MgGa2GeSb4 (I-42m) / r2SCAN+rVV10 / incompressibility: 51 GPa
ScMoBC (Cmcm) / PBEsol / incompressibility: 232 GPa
MgBe4Se5 (I-4, no. 82) / r²SCAN / incompressibility: 72 GPa
TiRu2Te (Fm-3m, no. 225) / r²SCAN / incompressibility: 189 GPa
Sc2S3 (C2/m, no. 12) / r²SCAN / incompressibility: 49 GPa
RuO2 (I4/m, no. 87) / r2SCAN+rVV10 / incompressibility: 124 GPa; vs experimental value: RuO2 (P42/mnm): bulk modulus = 270 GPa
BeSiP2 (Pmc2_1, no. 26) / r²SCAN / incompressibility: 100 GPa
AuSiP (P6_3mc, no. 186) / r²SCAN / incompressibility: 87 GPa